Computed values

orthorhombic Mo4IrPt2Ag (#25), (001) plane strained biaxially by +1.5% | DFT-r2SCAN | first-shell Ir bond distance (max.): 2.794 Å | out-of-plane strain ε_⊥ for the (001) orientation: -1.075 %
Ir2Co5Ni (C2/m), +0.8% uniaxial strain along [100] | DFT-PBEsol | first-shell Ir bond distance (max.): 2.560 Å | strain averaged over the two transverse directions: -0.190 %